{"compound": "SrAgSi3", "space_group": "I4mm", "method": "PBEsol", "(ρλ)_c [10⁻¹⁶ Ω m²]": 52.04}
{"compound": "Ba2AgAu4Bi3", "space_group": "P-4m2", "method": "rev-vdW-DF2", "calculated energy band gap [eV]": 0.00}
{"compound": "ScPtNiZn", "space_group": "F222", "method": "optPBE-vdW", "atomic volume [Å³/atom]": 15.2}
{"compound": "CdAlBiS", "space_group": "R3m", "method": "MACE-MPA-0+D3(BJ) (machine-learned potential)", "G_Hill [GPa]": 14.76, "isotropic Young's modulus in the Voigt–Reuss–Hill (VRH) scheme [GPa]": 40.73, "elastic modulus C11 [GPa]": 70.59, "elastic modulus C12 [GPa]": 43.87, "elastic modulus C13 [GPa]": 44.13, "elastic modulus C33 [GPa]": 112.2}
{"compound": "BaTa2O6", "space_group": "P4/mmm", "method": "PBEsol", "G_Hill [GPa]": 97.27, "isotropic Young's modulus in the Voigt–Reuss–Hill (VRH) scheme [GPa]": 252.8, "elastic modulus C11 [GPa]": 442.2, "elastic modulus C12 [GPa]": 73.78, "elastic modulus C13 [GPa]": 116.6}
{"compound": "RhAu2Zn4", "space_group": "I4/mmm", "method": "r²SCAN", "calculated density [g/cm^3]": 11.23, "mean nearest-neighbour distance [Å]": 2.673, "length of lattice vector a [Å]": 5.567, "c-axis length [Å]": 7.235, "average Au-site bond length (12 nearest neighbors) [Å]": 2.849}
{"compound": "Cd3Zn3S2Se4", "space_group": "P3m1", "system": "ε_[1-100] = -1.6%, uniaxial", "method": "PET-OMat-S (machine-learned potential)", "strain energy per atom [meV atom⁻¹]": 1.076, "applied uniaxial stress (σ > 0 for tension) [GPa]": -0.847}
{"compound": "FeB-type TiSi", "system": "+1% equibiaxial strain in (001), other strain components zero", "method": "SevenNet-l3i5 (machine-learned potential)", "remark": "without LO-TO splitting", "maximum zone-center phonon frequency (no LO-TO splitting) [cm⁻¹]": 422}
{"compound": "Ba2GeO4", "space_group": "Ama2", "method": "PBEsol", "E_f [eV atom⁻¹]": -2.50}
{"compound": "Cu3Si", "space_group": "Cmmm", "lab value": "Cu3Si (phase not stated): formation enthalpy -13.6 kJ/mol", "method": "PBEsol", "E_f [eV atom⁻¹]": -0.04}
{"compound": "Na3LiCl3Br", "space_group": "P4/mmm", "method": "BEEF-vdW", "CBM effective mass [m0]": 0.41}
{"compound": "ZnTiN2", "space_group": "P3m1", "method": "PBEsol", "lowest ω_opt(Γ) (< 0 if imaginary) [cm⁻¹]": 74.99, "⟨ε∞⟩": 12.28, "direction-averaged n(0)": 3.503}